Simulation summary

## Zr2AlN (R-3m), (11-20) surface, 8.0 Å film
optB88-vdW results
remark: doubtful: it includes the strain energy of another functional's geometry
γ_surf: 2.06 J m⁻²

## In4ClI3 (Cmmm), neutral Cl vacancy, 32-atom cell, from the pure elements
HSE results
remark: doubtful: it includes the strain energy of another functional's geometry
defect formation enthalpy ΔHf: 3.07 eV

## Sr2Cu intermetallic (C2/m), (010) face, film thickness 6.4 Å
r²SCAN results
vacuum work function: 2.77 eV

## Al4GaP2As3 (I-4m2)
HSE results
computed largest gap near EF: 2.137 eV
computed energy separation between the highest filled and lowest empty states: 2.137 eV

## Li2UTe3 (lithium uranium telluride) (C2/m), (010) face, film thickness 6.4 Å
r²SCAN+SOC results
IP: 4.49 eV

## Cs2SrZn2S4 (cesium strontium zinc sulfide) (C2/m), (010) face, film thickness 4.1 Å
HSE results
computed electronic band gap: 2.68 eV

## Nb3GaN (niobium gallium nitride) (Cmcm)
PET-OMat-S (machine-learned potential) results
Debye temperature ΘD from the average sound velocity: 424.5 K

## LuLaO2 (R-3m), (11-20) surface, 5.1 Å film
GGA-PBEsol results
γ_surf: 1.59 J m⁻²